First-principles data

Th2O(PO4)2 (Cmce) / r2SCAN / magnetic moment 0.00 μB per atom
In5 Lu3 O12 (Ia-3d) / r2SCAN / magnetic moment 0.00 μB per atom
S2 Tl1 Y1 (R-3m) / r2SCAN / magnetic moment 0.00 μB per atom
Cs3BP2 (C2/c) / r2SCAN / magnetic moment 0.00 μB per atom
Zr2Au (I4/mmm) / r2SCAN / magnetic moment 0.00 μB per atom
Ca1 N2 Ti1 (R-3m) / r2SCAN / magnetic moment 0.00 μB per atom
Ti2ON (P4/mmm) / r2SCAN / magnetic moment 0.00 μB per atom
Al3 Ho2 Si2 (C2/m) / r2SCAN (remark: 4f moments left out) / magnetic moment 0.00 μB per atom
Ca3 O1 Zn1 (R-3c) / r2SCAN+rVV10 / magnetic moment 0.00 μB per atom
Al3 Y2 Zn1 (Fmmm) / r2SCAN / magnetic moment 0.00 μB per atom
Au1 Te3 Y4 (Cmmm) / r2SCAN+rVV10 / magnetic moment 0.00 μB per atom
Ni2FeTi3(PO4)6 (R3) / r2SCAN+U (remark: the magnetic order is undecided) / magnetic moment 0.00 μB per atom
Al3 Pd1 Ta2 (P63/mmc) / PBEsol / magnetic moment 0.00 μB per atom
Bi2 Se1 Y3 (P-3m1) / r2SCAN+rVV10 / magnetic moment 0.00 μB per atom
Rb1 Sn1 Te2 (I4/mcm) / r2SCAN+rVV10 / magnetic moment 0.00 μB per atom
B4 Na1 Ta1 (P6/mmm) / r2SCAN / magnetic moment 0.00 μB per atom
Pt1 Rh1 Sr6 (P-31c) / r2SCAN / magnetic moment 0.00 μB per atom
Hf1 Mo1 Sb4 (Cm) / HSE06 / magnetic moment 0.00 μB per atom
stannite Cu2CdSiTe4 (I-42m) / r2SCANh / magnetic moment 0.00 μB per atom
Pd4 Rb1 S2 (Cmmm) / r2SCAN (remark: the magnetic order is undecided) / magnetic moment 0.04 μB per atom
SrSc2O4 (Cmcm) / r2SCAN / magnetic moment 0.00 μB per atom
Hg2 I1 Na1 O2 (P6222) / r2SCAN+rVV10 / magnetic moment 0.00 μB per atom
AuSb (Fm-3m) / r2SCAN / magnetic moment 0.00 μB per atom
Ir1 Mg6 (Cmcm) / r2SCAN / magnetic moment 0.00 μB per atom
Ir1 Zn1 (P-6m2) / r2SCAN / magnetic moment 0.00 μB per atom
CuPt-ordered InGaAs2 (R3m) / HSEsol / magnetic moment 0.00 μB per atom
B4 C1 (Cm) / r2SCAN / magnetic moment 0.00 μB per atom
Se1 Si1 (Pmna) / r2SCAN / magnetic moment 0.00 μB per atom
B4 Co1 Fe3 (Pm) / r2SCAN / magnetic moment 0.00 μB per atom
Nb2 O6 Sc1 (P42/mnm) / r2SCAN0 / magnetic moment 0.11 μB per atom
Hg1 Te3 Zn2 (Cc) / r2SCAN+rVV10 / magnetic moment 0.00 μB per atom
Ge1 Rh1 Tm1 (Pnma) / r2SCAN (remark: 4f moments left out) / magnetic moment 0.00 μB per atom